Calculations on CuLa$_{2}$LiO$_{2}$Te$_{2}$ [P$\bar{4}$m2, #115] with DFT-r2SCAN yield a shear modulus of 37 GPa and a Young's modulus E of 93 GPa.
Calculations on AlCo$_{7}$O$_{12}$ [R$\bar{3}$, #148] with DFT-r2SCAN yield a shear modulus of 168 GPa and a Young's modulus E of 419 GPa.